DFT results

compound, space group, method, static relative permittivity
BaAl2O(BO3)2, R32, HSE, 6
Li2ZnGeO4, Pc, HSE, 7
SrAl4O7, C2/c, r²SCAN, 7
Gd₄Al₄O₁₁, "Pm, monoclinic", "r²SCAN+rVV10, with PBEsol's ε∞", 24